DFT results

We ran r2SCAN+D3(BJ)-ATM on MgCdH2O2F2 [Pm, monoclinic] (remark: doubtful) and found that its direction-averaged hole mass mh (harmonic mean) is 1.931 mₑ.

When W2Ru3Al [P4/mmm, tetragonal] is calculated with hybrid DFT (HSE06), the incompressibility is 295 GPa.

We ran DFT (PBEsol) on wurtzite-stannite Cu2CdSiS4 (remark: doubtful) and found that its total (electronic + ionic) dielectric constant is 10.1.

We ran r2SCAN+SOC on Fr4AgBr3 [Cmmm] and found that its E_f is -1.47 eV/atom.

When Rb2TeO2F4 [I4/m] (-2.4% uniaxial strain along [001], other dimensions held) is calculated with hybrid DFT (HSE06), the calculated Eg is 5.33 eV.

We ran PBEsol+D3(BJ) on Mg5S4Te [R3m] and found that its direction-averaged hole mass mh (harmonic mean) is 0.446 mₑ.

When Sc3In3AlN7 [R3m, rhombohedral] is calculated with DFT (PBEsol), the softest optical mode frequency at q = 0 (negative if unstable) is 67.06 cm-1.

Measurements on unstrained CoSi2 (Fm-3m) find a resistivity of 24 μΩ cm. Measurements on unstrained CoSi2 (fluorite, Fm-3m) find a resistivity of 15 μΩ cm (298 K, approximate). When fluorite-type CoSi2 (+1% (111) biaxial strain) is calculated with DFT (PBEsol), the phonon-limited basal-plane resistivity at 300 K is 9.647 μΩ cm, the 300 K lattice-scattering resistivity along c is 9.519 μΩ cm, the EPC constant λ is 0.392 and the mean free path of electrons at 300 K is 10.33 nm.